Simulation summary

According to DD-r2SCANH with spin-orbit coupling, AlSbO₄ [I4₁md, tetragonal] has a lowest direct band-to-band transition energy minus band gap in DD-r2SCANH of 0.00 eV.